First-principles data

crystal; symmetry; system; method; remark; result
NbMoSe3S; P3m1; +3% biaxial strain in the (0001) plane; r2SCAN+rVV10; -; N(E_F) 0.517 states/eV per atom
Ti4GaAl3; Pmmm; -; DFT (LDA); -; N(E_F) 0.894 states/eV per atom
Ca2TiNbSe6; P-3m1; -; DFT (LDA); -; N(E_F) 0.219 states/eV per atom
Rb2TaCl6; Fm-3m; -; DFT-PBE; -; "N(E_F) 1.350 states/eV per atom; Hill shear modulus 5.07 GPa; aggregate Young's modulus Y (VRH) 13.02 GPa; elastic modulus C11 15.16 GPa; elastic modulus C12 7.48 GPa; elastic modulus C44 6.11 GPa"
VNbN2; P-6m2; +3% biaxial strain parallel to (11-20); DFT-PBE; -; "N(E_F) 0.287 states/eV per atom; average Fermi velocity 2.926 10⁵ m/s; elastic strain energy 33.43 meV atom⁻¹; ⟨σ_∥⟩ (tension positive) 17.80 GPa"
PbAl7; R-3m; -; DFT (r2SCAN); -; N(E_F) 0.355 states/eV per atom
Sc2Zn2CP2; P-6m2; -; DFT-PBE; -; N(E_F) 0.199 states/eV per atom
hafnium(III) nitride; P6_3/mmc; -1% biaxial strain parallel to (0001); PW91; -; N(E_F) 0.281 states/eV per atom
NbSn2S3Se3; P3m1; -1.5% biaxial strain in the (0001) plane; PBE+D3(BJ); -; "N(E_F) 0.277 states/eV per atom; elastic strain energy 5.193 meV atom⁻¹; ⟨σ_∥⟩ (tension positive) -2.438 GPa"
FeCo2Ni3; C2/m; -; DFT-PBE; -; "N(E_F) 1.041 states/eV per atom; spin polarisation of the electronic states near the Fermi level -72.39 %; largest atomic spin magnetic moment 2.656 μ_B"
ZrPbS; P4/nmm; under 1.5 GPa pressure; DFT (r2SCAN); doubtful; N(E_F) 0.304 states/eV per atom
ZrTiSe4; -; 2D sheet, biaxial strain ε_∥ = +0.8%; DFT (LDA); -; N(E_F) 0.119 states/eV per atom